| crystal | case | theory | calculated direct band gap [eV] | E(ε) − E(0) [meV per atom] | average in-plane stress (σ_xx + σ_yy)/2 (tensile > 0) [GPa] |
|---|---|---|---|---|---|
| TlSe-type InGaTe₂ | +1% biaxial strain in the (110) plane | HISS | 0.369 | 1.141 | 0.579 |